Simulation summary

Crystal, Space group, System, Theory, Remark, Result
AlF₃* dissociation to AlF₂* + F* at the (0001) surface of ruthenium, -, -, RPBE//rev-vdW-DF2, this method puts whole depositions too far uphill, "reaction energy E_rxn, non-interacting separate adsorbates 0.90 eV"
"bare CoSi2(111), ending in a Si-Co-Si trilayer", -, "C atom (in CH3Zn; bonded to 3 H and Zn) of reacted ZnMe2 (split into CH3Zn (on Co) and CH3 (on Si)), coverage 0.91 per nm²", RPBE ΔSCF on r²SCAN+rVV10 geometries, not checked against measurements; other products may be lower, "core-level C 1s binding-energy shift (relative to C bonded to 3 H and Zn in gaseous ZnMe2, after adding the adsorbate-free surface's work function) -1.44 eV"
gaseous Ge(allyl)Me3, -, name: (allyl)trimethylgermane, ωB97M-V//ωB97X-D3(BJ), not checked against measurements, vertical ionization energy 8.72 eV; IE_ad 7.95 eV
In at the coincidence interface of Cu(111) with Ta-terminated trigonal Ta2N(0001), -, "one solute atom per 0.72 nm², matched at 13:9 surface cells, rotated by 13.9°, Ta2N strained by -1.2% and -1.2%", RPBE, "the same calculation in r2SCAN missed its lab check; an idealized interface, with no sites tried inside the Ta2N; the conductor would break within itself first", "Rice-Wang embrittlement energy per solute atom, signed negative for embrittlers and positive for cohesion enhancers, solute ending up on the Cu fracture surface -0.68 eV"
amorphous InGaZnO₄ (a-InGaZnO₄), -, "Zn atom (bonded to 5 O; 3.36 Å from the defect) at interstitial H (charge -1; as H on metal; nearest metals Zn at 1.7 Å, In at 1.9 Å, Zn at 2.6 Å, Zn at 3.4 Å and Ga at 3.4 Å)", DFT (r2SCAN), such values missed their lab check; a learned potential made the glass; usually not the lowest form at this charge, nuclear quadrupole coupling constant C_Q of ⁶⁷Zn 5.1 MHz; quadrupolar asymmetry parameter ηQ 0.89
"As dangling bond (backed by one Al, one Ga and one In) with added Cl near the interface of Al2O3 on As-terminated In0.5Ga0.5As(001)", -, "depth 0.8 Å in In₀.₅Ga₀.₅As from interface 2, between its lower As-terminated (001) face and Al₂O₃", DFT (r2SCAN), "one site in one model; the site was built around H, so may be tight; a lower structure may be missing; the passivant doesn't stay bonded at the defect; includes a wider rearrangement of the stack; the defect moves or rebonds away from this site; not checked against measurements", energy cost of removing the bound Cl as a free atom with EF at the conduction band edge of In₀.₅Ga₀.₅As 3.27 eV
(0001) surface of β-Si₃N₄ bearing 6.0 NH₂ and 6.0 NH per square nanometer, -, "band of the antisymmetric N-H stretch of weakly hydrogen-bonded NH2 bonded to Si (2 modes per cell) at the reacting site after the step N-MoF5* + N2H4 → N-MoF4(NHNH2)* + HF (earlier: MoF6 binds at N-H and loses F as HF; one surface proton had also moved), cell covering 1.5 square nanometres", r²SCAN+rVV10, such values missed their lab check in r2SCAN+rVV10; the product may have lower forms, harmonic vibrational frequency of the band's lowest mode 3588 1/cm; ω_harm (highest mode of the band) 3614 1/cm
initially unpassivated aluminum (111) surface with iodine adsorbed to an areal density of 7.3 atoms/nm², -, simulation cell with a 0.83 nm² cross-section parallel to the surface, r²SCAN+rVV10, "a rebuilt layer, which a real surface needn't reach", back-bond scission count per cell 9
"hydroxylated α-Al2O3(0001), with 15.3 bridging OH per nm²", -, "surface Al atom (bonded to 5 O; 1.4 Å below the adsorbate-free surface's top heavy atom) beside intact adsorbed MoF6, coverage 0.73 per nm²", r²SCAN+rVV10, a bond of the surface opens, shortest Al–O bond length 1.79 Å; maximum Al–O bond length 1.89 Å
CuAu-ordered Ga₀.₅Al₀.₅As, -, "Co-for-Al substitution (Co(Al)), atomically ordered alloy", hybrid DFT (HSE06), this method missed its lab check, most positive thermodynamically stable charge state 0.00 e; lowest stable charge state -1 e
"one Rh atom on free-standing monolayer 1T-HfS2 with two S vacancies, one in each face and as close as they can be", -, at the transition state for passing through, r²SCAN+rVV10, the spin state depends on the k-mesh, local magnetic moment on the Rh atom from Hirshfeld partitioning 0.02 μ_B; net magnetic moment (spin) 1 μ_B
"H₃PO₄-assisted Si(NH₂)₂(OH)-NHSiH₃ + H2O reaction (aqueous Si–N cleavage, silicon nitride cluster model)", -, "3 additional explicit H₂O, etchant at 1 mol L⁻¹, associative reaction path", ωB97M-V/SMD//B3LYP-D4, this method missed its lab check, "ΔG‡ of TS4 (H transfer) measured from the separated reactants at 25 °C -33.9 kJ mol⁻¹; ΔG of adduct intermediate IM4 with respect to the separate reactants at 25 °C -48.1 kJ mol⁻¹; relative free energy ΔG of the Si–O bond-breaking transition state TS5 at 25 °C (separated reactants taken as zero) -18.6 kJ mol⁻¹; free-energy difference at 25 °C (fifth intermediate, an adduct, minus separated reactants) -51.5 kJ mol⁻¹; ΔG(INT6) vs. separated reactants (adduct, 25 °C) -13.0 kJ mol⁻¹; Gibbs free energy change ΔG from the free reactants to the 7th intermediate (adduct) at 25 °C -33.9 kJ mol⁻¹"
wurtzite-type Al₀.₇₅Sc₀.₂₅N substituted with calcium on 18.8% of the cation sites and compensating nitrogen vacancies on 6.25% of the nitrogen sites, -, "0 GPa, Al₂₇Sc₁₂Ca₉N₄₅ quasirandom supercell, single configuration", r²SCAN+rVV10, not checked against measurements, lattice constant a 3.491 Å; c 4.567 Å
decomposition step of surface-bound cyclic CCCH₂CH₂CHCHCH₂CH to cyclic CCCH₂CH₂CCHCH₂CH plus adsorbed H on Rh(211), -, -, optB88-vdW//rev-vdW-DF2, not checked against measurements, "reaction energy E_rxn, non-interacting separate adsorbates 0.39 eV"
amorphous In-Ga-Zn oxide (In:Ga:Zn = 2:1:1), -, "O atom (of a hydroxyl; neighbours Ga at 1.84 Å (which has 4 O), In at 2.12 Å (5 O); H at 1.018 Å; 1.02 Å from the defect) at interstitial H (charge -1; as a hydroxyl; nearest metals Ga at 2.4 Å, Zn at 2.5 Å, In at 2.6 Å, Zn at 2.7 Å and Ga at 3.1 Å)", HSE06 ΔSCF on r²SCAN geometries, "a learned potential made the glass; metals trap two of the electrons, and in HSE06 such forms are almost never as stable as charge +1; includes a lasting rearrangement of the glass; without the cell's charged background, about 0.2 eV higher per unit of positive charge", O 1s XPS binding energy shift vs. the mean over O atoms in the defect-free film 1.14 eV
"amorphous SiO₂ after drying, with 1.4 free OH/nm² and exposed, strained Si centers", -, "surface Si atom (bonded to 4 O, and to N of the adsorbate; 1.5 Å below the adsorbate-free surface's top heavy atom) beside intact adsorbed NMe3, surface coverage 0.69 nm⁻²", r²SCAN on r²SCAN+rVV10 geometries, "one small patch, and a learned potential made the glass; the surface is metastable, as it has a lower form", "Q_Bader of Si (ground state) 3.20 e; Si Bader charge (core-hole state, incl. hole charge) 3.23 e"
a free-standing (101) film of 8 cation layers cut from polar orthorhombic (Pca21) Hf0.5Zr0.5O2, -, "polar axis c, Hf and Zr in alternate planes, with 1 × (Cl⁻ added on the positive face and H⁺ added on the negative face) per 37 Å² cell", r²SCAN+rVV10, not checked against measurements; sensitive to the arrangement of H; the k-mesh can miss a band edge, bulk-based EA of the positively polarized surface 2.94 eV; electron affinity from the bulk CBM at the negative polar surface 1.59 eV
Si₃₂C₁₆O₄₈H₃₂ supercell representing OSG (SiCOH) with one CH₂ bridge per three oxygen bridges, -, "one N2 molecule, lowest-energy interstitial site of one cell, centre 2.8 Å from the nearest pristine host atom, shortest contact with the host N···H 2.88 Å, static configuration", r²SCAN+rVV10, the glass is a bond-switching model, net Bader charge on the molecule -0.01 e; internuclear distance of the molecule's bond 1.112 Å; largest atomic displacement u_max (glass atoms only) 0.10 Å; host strain energy 0.01 eV
otherwise clean Ge(001)-2×1, -, "reaction SiH3* → SiH2* + H* (decomposition of an adsorbed fragment; the group's H moves to a surface Ge atom that is bonded to its site, and its Si atom bonds to a surface Ge atom that is bonded to its site) at neighbouring atoms of two dimers in one row (Ge-SiH3 and Ge-H), 2.56 nm² cell", r²SCAN+rVV10, "a state with two lone dangling bonds may have a lower, spin-polarized form", ZPE correction to the reaction energy -0.01 eV
gas-phase dissociative electron attachment e⁻ + SiMe3(OiPr) → SiMe3 + OiPr⁻, -, -, B2GP-PLYP-D3(BJ)//ωB97X-D3(BJ), not checked against measurements, thermochemical threshold at 0 K 3.34 eV
Ru₂YSi₂, I4/mmm, "(110) surface orientation, [11̄1] transport direction, no grain boundaries, purely diffuse surface scattering", r²SCAN + a Boltzmann size-effect model, not checked against measurements; its bulk resistivity comes from a calculation that missed its lab check, thin-film resistivity at 295 K and 5 nm thickness 22.2 μΩ cm; thin-film resistivity at 295 K and 10 nm thickness 17.6 μΩ cm; thin-film resistivity at 295 K and 20 nm thickness 15.2 μΩ cm
an O vacancy with added NH near the interface of amorphous Al2O3 on amorphous InGaZnO4, -, 2.0 Å into the amorphous Al2O3 from interface 1, HISS, one site in one model; a metastable level in HSE06; the same calculation in HSE06 missed its lab check, "E(+1/0) − EV, with EV of amorphous InGaZnO₄ 1.50 eV"
(2×1) Si(001) with H termination everywhere else, -, "gain peak (mostly the symmetric C-H stretch of CH3 bonded to Ge) in the infrared difference spectrum (after less before, reacting groups only, field normal to the surface, 20 cm-1 line width) of the step SiH3CH3(g) → SiH3* + CH3* (at neighbouring atoms of two dimers in one row (bare Ge and bare Ge)), cell covering 2.4 square nanometres", r²SCAN+rVV10, the product may have lower forms, harmonic wavenumber 3030 1/cm
5L MoSe₂ (AbA/CaC/AbA/CaC/AbA stacking), -, "atomic planes listed from the bottom, A/B/C for anions and a/b/c for cations", rev-vdW-DF2, not checked against measurements, "vertical distance between the adjacent surface atomic planes of layers 1 and 2, counted from the bottom 3.155 Å; vertical distance between the adjacent surface atomic planes of layers 2 and 3, counted from the bottom 3.155 Å; vertical distance between the adjacent surface atomic planes of layers 3 and 4, counted from the bottom 3.155 Å; vertical distance between the adjacent surface atomic planes of layers 4 and 5, counted from the bottom 3.155 Å"
"In-Ga-Zn oxide (amorphous, 1:3:2 metal atomic ratio)", -, "O atom (bonded to 1 In and 2 Ga; 2.38 Å from the defect) at an O vacancy holding two H (charge 0; as two H on metals; the missing O was bonded to 2 In and 1 Ga; nearest metals In at 1.8 Å, Ga at 1.8 Å, In at 2.3 Å, Ga at 3.1 Å and Ga at 3.2 Å)", LAK on r²SCAN geometries, such values missed their lab check; a learned potential made the glass, ¹⁷O C_Q 5.32 MHz
"In-Ga-Zn oxide (amorphous, 3:1:2 metal atomic ratio)", -, "O atom (bonded to 3 In; 3.39 Å from the defect) at an O vacancy holding one H (charge -1; as H on metal; the missing O was bonded to 4 In; nearest metals In at 1.9 Å, In at 2.0 Å, In at 2.3 Å, In at 2.3 Å and Ga at 3.5 Å)", DFT (r2SCAN), "such values missed their lab check; a learned potential made the glass; metals trap two of the electrons, and in HSE06 such forms are almost never as stable as charge +1", ¹⁷O C_Q 5.88 MHz; quadrupolar asymmetry parameter ηQ 0.47
amorphous Ga₂O₃ (a-Ga₂O₃), -, "Ga atom (bonded to 4 O at 1.83 to 1.87 Å) (the 3rd highest in coupling of 3 such), non-defective cell, melt-quench realization 4", HSE06 on r²SCAN geometries, such values missed their lab check; a learned potential made the glass, C_Q (e²qQ/h) of ⁷¹Ga 12.5 MHz
O vacancy near the interface of SiO₂ on Si₃N₄, -, "at a depth of 4.1 Å in amorphous SiO₂ from interface 2, 2-fold coordinated by Si, EF = E_VBM of a-Si₃N₄, relative to molecular O₂", DFT (r2SCAN), one site in one model; includes a wider rearrangement of the stack; not converged with the cell's size; not checked against measurements, ΔHf (q = -2) 10.55 eV
pristine NiAl(110), -, "C atom (bonded to 3 H and N; C-N 1.48 Å; one of 5 alike) of intact adsorbed Al(NMe2)3, surface coverage 1.08 nm⁻²", RPBE ΔSCF on r²SCAN+rVV10 geometries, not checked against measurements, "core-level C 1s binding-energy shift (relative to C bonded to 3 H and N in gaseous Al(NMe2)3, after adding the adsorbate-free surface's work function) -0.97 eV"
Cu2O(100) with 5.6 bridging OH per nm² (a model of copper's native oxide), -, "reaction HfCl4 → HfCl3* + Cl* at a full inhibitor layer of (dimethylamino)trimethylsilane (bound by SiMe3(NMe2) + H* → SiC3H9* + C2H7N; 2.8 per nm²), less one molecule per cell,, 1.43 nm² cell, gas at 10 Pa", transition-state theory on HSE06-D3(BJ)//r²SCAN+rVV10, "not checked against measurements; from a constrained structure, not a true saddle; the product can fall back, so it assumes a further step that takes 1 s; with estimated vibrations", "log10 of the site-normalised net rate (s⁻¹) at 150 °C, parallel reactions not considered 4.1; log10 of the site-normalised net rate (s⁻¹) at 250 °C, parallel reactions not considered 4.0; log10 of the site-normalised net rate (s⁻¹) at 350 °C, parallel reactions not considered 3.6"
"Si₀.₅Ge₀.₅(100)-(2×1), one H per dimer atom, with 6.5 H per nm² then replaced by I", -, simulation cell with a 1.23 nm² cross-section parallel to the surface, r²SCAN+rVV10, one random arrangement of the alloy; this method missed its lab check on level shifts, "shift of the vacuum level from the unmodified surface, relative to the potential deep in the slab 0.72 eV"
P21/c HfO₂ with 3.12% of the cations replaced by Al and 3.12% by V, -, "0 GPa, Hf₃₀AlVO₆₄ quasirandom supercell, single configuration", DFT-PBEsol, not checked against measurements, shortest lattice parameter of the pseudocubic cell 5.080 Å; middle pseudocubic lattice parameter 5.139 Å; maximum pseudocubic lattice parameter 5.276 Å